formula, space group, case, theory, remark, density of states within about 0.4 eV of the Fermi level [states/eV per atom]
TaWSe4, Pmmn, +2% uniaxial deformation along [001], GGA-PBEsol, doubtful, 0.453
TiIr2NbO8, Cmmm, external pressure of 4 GPa, GGA-PBE, -, 0.339
Al3P5N8, Pmm2, -, DFT-LDA, -, 0.264
SnPbGeSi, Pmm2, "biaxial ε_∥ = +1.5%, (001) plane", SCAN, -, 0.086
ZrMoIr2Si2, Pmc21, -, GGA-PBE, -, 0.507
Ge3N2P2, Pm, -, r2SCAN meta-GGA, -, 0.099
Re3MoO12, Im-3m, -, r2SCAN meta-GGA, doubtful, 0.189
TiMo3S8, P-6m2, -1% biaxial strain in the (0001) plane, PBE+D3(BJ), "doubtful: the average over energy may be far from the value at the Fermi level itself, and can even change the other way", 0.135